Computed values

HSE06 predicts that the Mo1 Si1 V1(10-10) surface (No. 189) (thickness t = 17.2 Å) has a calculated band-gap energy of 0.00 eV.

GGA-PBEsol predicts that the Al1 In2(001) surface (No. 15) (thickness t = 8.9 Å) has a calculated band-gap energy of 0.00 eV.

GGA-PBEsol gives Ba2 Co1 O6 U1 (No. 225) (remark: doubtful) a calculated band-gap energy of 0.00 eV.

HISS gives Ga3Al2P3Sb2 (Imm2) a calculated band-gap energy of 1.20 eV.

PBEsol+DMFT gives the (100) surface of ZrCoPt2 (I4/mmm) (5.8 Å film) a calculated band-gap energy of 0.00 eV.

HSE06 predicts that Ag1 Ni2 Zr2 (No. 127) has a calculated band-gap energy of 0.00 eV.

LDA predicts that a film with its surfaces parallel to the (0001) planes of Ag3 Sn1 (~7 Å thick) has a calculated band-gap energy of 0.00 eV.

HSE06 gives the C1 N4 Ti5(110) surface (No. 139) (thickness t = 6.3 Å) a calculated band-gap energy of 0.00 eV.